Simulation summary

Formula	Symmetry	Case	Method	Remark	Result
m-zirconium(IV) oxide	-	oxygen divacancy, charge -1, spin 1/2, on the O site with 4 Zr at a mean 2.21 Å and the O site with 4 Zr at a mean 2.21 Å, about Ci symmetry, nucleus: Zr with 7 O at 2.03 to 2.29 Å, 3.93 Å from the atom with the most spin, mean of 2 alike	HSE06 hybrid DFT	not checked against measurements	quadrupole interaction constant eQV_zz/h for zirconium-91 -24.7 MHz; EFG asymmetry parameter η 0.07
zircon-type ZrSiO4	-	silicon monovacancy, charge -1, spin 1/2, about C1 symmetry, nucleus: Zr with 8 O at 2.10 to 2.28 Å, 3.1 Å from the atom with the most spin	PBEsol on HSE06 geometries	the state is in doubt	quadrupole interaction constant eQV_zz/h for zirconium-91 -14.4 MHz; Voronoi atomic spin population ρ 0.007 electrons
HfZrO4 (hafnium zirconate)	Pc, #7	complex formed by an oxygen monovacancy and a carbon-on-oxygen substitution, polar orthorhombic phase, Hf and Zr in alternate (001) planes, charge +3, spin 1/2, on the O site with 1 Hf and 2 Zr at a mean 2.11 Å and the O site with 2 Hf and 1 Zr at a mean 2.11 Å, about C1 symmetry, nucleus: Zr with 6 O at 2.04 to 2.28 Å and 1 C at 2.27 Å, 2.27 Å from the atom with the most spin	r²SCAN on HSE06 geometries	-	quadrupole interaction constant eQV_zz/h for zirconium-91 -63.9 MHz; Voronoi atomic spin population ρ 0.053 electrons
α-quartz silicon(IV) oxide	-	zirconium-on-silicon substitution, charge -1, spin 1/2, about C2 symmetry, nucleus: Zr with 4 O at 2.00 to 2.02 Å, part of the defect and with the most spin	HSE06 hybrid DFT	not checked against measurements; a lower, rearranged state exists	quadrupole interaction constant eQV_zz/h for zirconium-91 -59.7 MHz; EFG asymmetry parameter η 0.25
monoclinic HfO2	P21/c	Zr on Hf's site, charge -1, spin 1/2, about C1 symmetry, nucleus: Zr with 7 O at 2.11 to 2.30 Å, part of the defect and with the most spin	DD-PBE0 on HSE06 geometries	not checked against measurements	quadrupole interaction constant eQV_zz/h for zirconium-91 -25.4 MHz